DFT results

At the GGA-PBEsol level, Hf₅Si (No. 155) shows an average volume per atom of 20.0 A^3/atom. At the HSE level, Zn₂Ba₃Sb₄ (No. 12) shows an average volume per atom of 33.6 A^3/atom. At the GGA-PBEsol level, Zr₂C (No. 166) (remark: doubtful: two programs disagree under PBEsol) shows an average volume per atom of 16.8 A^3/atom. At the BEEF-vdW level, CoFe₂Ge (No. 123) shows an average volume per atom of 11.9 A^3/atom. According to MACE-MPA-0 (machine-learned potential), Sr2PbGeO4 (Pmm2) (remark: doubtful: it relaxed to a cell whose proportions differ from the given one's by over 8%) has an average volume per atom of 22.2 A^3/atom. At the MACE-MPA-0 (machine-learned potential) level, TaLaCa₂O₆ (No. 148) shows an average volume per atom of 14.8 A^3/atom. At the GGA-PBEsol level, Si₂S₃O (No. 5) shows an average volume per atom of 20.1 A^3/atom. At the Stillinger-Weber (force field) level, Cd₈S₃Se₅ (No. 160) shows an average volume per atom of 26.6 A^3/atom. At the HSE level, BiSrCaAsO₆ (No. 146) shows an average volume per atom of 13.2 A^3/atom. At the r2SCAN+rVV10 level, InGa5BAs7 (R3m) (+1.5% uniaxial strain along [0001]) shows an average volume per atom of 22.2 A^3/atom. At the HSE level, Ba₂Zn₂SiSn (No. 187) shows an average volume per atom of 29.6 A^3/atom. At the r²SCAN level, Mg2ZrCu4Ge (P4/mmm) shows an average volume per atom of 15.3 A^3/atom.